First-principles data

| Crystal | Space group | Case | Theory | Remark | Substitutional energy [eV] |
|---|---|---|---|---|---|
| monoclinic ScAgP₂O₇ | C2 | arsenic atom occupying a phosphorus lattice site (AsP), 1 in 6 | AM05 | doubtful: it includes the strain energy of another functional's geometry | 3.96 |
| trigonal InSb₂Se₃ | P3̄m1 | arsenic atom occupying an antimony lattice site (AsSb) (3-fold site), 1 in 12 | rVV10 | - | -0.07 |
| La9In3N2 | P-3m1 | O substituting for N, 1 in 4 | hybrid DFT (HSE06) | - | -2.61 |
| tetragonal La₄Ge₂As | I4̄2d | silicon atom occupying a germanium lattice site (SiGe), 1 in 8 | r²SCAN+SOC | doubtful: it includes the strain energy of another functional's geometry | 0.47 |